1. CH3OH* → CH2OH* + H* on Rh(111) already carrying 7.0 × 10¹⁴ Cl adatoms/cm², surface cell area 1.01 nm²: optB88-vdW//rev-vdW-DF2 (remark: the same calculation in rev-vdW-DF2 missed its lab check on clean surfaces' barriers) forward barrier Ea,fwd, referenced to the adsorbed reactant 1.06 eV, reverse Ea relative to isolated adsorbed products 0.50 eV, ETS − E(gas-phase reactant) 0.50 eV, difference in gas-referenced transition-state energy between the covered and clean surfaces (covered − clean) 0.41 eV
2. elementary step AlFI* → AlF* + I* at the Al/Co-terminated (110) surface of CoAl: r2SCAN+rVV10//rev-vdW-DF2 (remark: the same calculation in rev-vdW-DF2 missed its lab check; a bond is so stretched that an adsorbate may be little more than its pieces; the slab's lower magnetic state isn't used) forward barrier Ea,fwd, referenced to the adsorbed reactant 0.24 eV